formula & case & functional & remark & E_m of the substitutional Ga–Rh vacancy pair along [-101] [eV] & E_m of the substitutional Ga–Rh vacancy pair along [1-21] [eV] & migration activation energy E_m of interstitial(cy) Ga parallel to [-101] [eV] & migration activation energy E_m of interstitial(cy) Ga parallel to [1-21] [eV] \\
\hline
Ga diffusion along the coincidence-site-lattice interface between Rh(111) and O-terminated α-quartz SiO2(0001) & periodic interface cell with 13:4 surface cells, 13.9° between the lattices, SiO2 strain -1.5% × -1.5% & GGA-PBEsol & the same calculation in r2SCAN missed its lab check; an idealized interface & 2.77 & 2.77 & 1.60 & 1.60 \\